Calculated properties

* TiSi₄C₅ [#82]: DFT (r2SCAN) lowest Γ-point phonon frequency excluding acoustic modes (imaginary reported as negative) 297.6 cm-1
* magnesium boron nitride [#194], +0.8% biaxial strain in the (10-10) plane: DFT (PBEsol) lowest Γ-point phonon frequency excluding acoustic modes (imaginary reported as negative) 50.84 cm-1
* SrMg₂P₂O₈ [#148]: SevenNet-0 (machine-learned potential) lowest Γ-point phonon frequency excluding acoustic modes (imaginary reported as negative) 54.82 cm-1
* Ti₂AlN MAX phase, +0.5% biaxial strain in the (0001) plane: CHGNet 0.3.0 (machine-learned potential) lowest Γ-point phonon frequency excluding acoustic modes (imaginary reported as negative) 38.44 cm-1
* intermetallic Pt₇Ni₂ [#162], +0.8% biaxial strain in the (11-20) plane: SevenNet-0 (machine-learned potential) lowest Γ-point phonon frequency excluding acoustic modes (imaginary reported as negative) 42.20 cm-1
* Mg2ZnCdO4 [I-4]: DFT (r2SCAN) lowest Γ-point phonon frequency excluding acoustic modes (imaginary reported as negative) 124.7 cm-1, mean high-frequency relative permittivity 3.670, polarization-averaged long-wavelength refractive index 1.916, optical anisotropy Δn (ne − no) 0.009
* CdHg₃Te₄ (cadmium mercury telluride) [#160], at 2 GPa: DFT (r2SCAN) lowest Γ-point phonon frequency excluding acoustic modes (imaginary reported as negative) 15.10 cm-1
* tetragonal hafnia, -1.2% biaxial strain in the (100) plane: DFT (r2SCAN) (remark: doubtful: two programs disagree under PBEsol) lowest Γ-point phonon frequency excluding acoustic modes (imaginary reported as negative) 12.58 cm-1